Calculated properties

In the lab, Cu2HgGeS4 (high-temperature orthorhombic, Pmn21) shows a band gap of 1.6 eV. At the LDA level, stannite-type Cu2HgGeS4 (remark: doubtful: the gap is so narrow that the bands may be crossed or inverted) shows a calculated VBM–CBM gap of 0.04 eV.
According to sX-LDA, AgAl3Bi2Se2 (#115) (remark: doubtful: the gap is so narrow that the bands may be crossed or inverted) has a calculated VBM–CBM gap of 0.03 eV.
At the DD-r2SCANH level, Fr3RbBrCl3 (#38) (on the lattice of Fr3KBrCl3) shows a calculated VBM–CBM gap of 7.19 eV.
According to PBEsol, Ba2PdSe (R-3m) has a calculated VBM–CBM gap of 0.73 eV.